PET-OMAD-S (machine-learned potential) gives LiAg2VS3Se (Cm) a shear modulus (Hill average) of 8.04 GPa, a Young's modulus (Hill average) of 21.12 GPa, a Poisson's ratio (Hill average) of 0.314, a longitudinal speed of sound in a polycrystal of 2.860 km/s, a transverse speed of sound in a polycrystal of 1.490 km/s and an elastic Debye temperature of 168.2 K.

SevenNet-l3i5 (machine-learned potential) predicts that Nb2TiTa2C5 (R3m) has a shear modulus (Hill average) of 164.5 GPa, a Young's modulus (Hill average) of 415.0 GPa, an elastic constant C11 of 502.6 GPa, an elastic constant C12 of 170.6 GPa, an elastic constant C13 of 203.7 GPa and an elastic constant C33 of 450.3 GPa.

PET-MAD-S 1.6+D3(BJ) (machine-learned potential) gives Sb₂S₂Se (#166) a shear modulus (Hill average) of 20.34 GPa, a Young's modulus (Hill average) of 51.42 GPa, an elastic constant C11 of 75.51 GPa, an elastic constant C12 of 23.99 GPa, an elastic constant C13 of 23.17 GPa and an elastic constant C33 of 45.24 GPa.

PBEsol predicts that BaSrHgGe (F-43m) (on the lattice of BaSrHgSn) has a shear modulus (Hill average) of 16.34 GPa, a Young's modulus (Hill average) of 39.79 GPa, an elastic constant C11 of 48.01 GPa, an elastic constant C12 of 11.24 GPa, an elastic constant C44 of 15.10 GPa and a Poisson's ratio (Hill average) of 0.218.